{"formula": "PbZnTe₂", "sg": "P4/mmm", "xc": "MACE-MPA-0 (machine-learned potential)", "softest optical mode frequency at q = 0 (negative if unstable) [cm-1]": -80.26}
{"formula": "HfPdAg", "sg": "I4mm", "case": "+1% uniaxial strain along [110]", "xc": "GGA-PBEsol", "electronic density of states near the Fermi level (within about 0.2 eV) [states/eV per atom]": 0.373, "avg. Fermi velocity vF [10⁵ m/s]": 5.278, "E(ε) − E(0) [meV atom⁻¹]": 1.250, "uniaxial stress σ (positive in tension) [GPa]": 2.406}